| formula | symmetry | theory | ΔE_mix vs. P6̄m2 RbTiPBr₂ and P6̄m2 KTiPBr₂ [meV/atom] |
|---|---|---|---|
| KRb2Ti3P3Br6 | P-62m | PBEsol | 0.585 |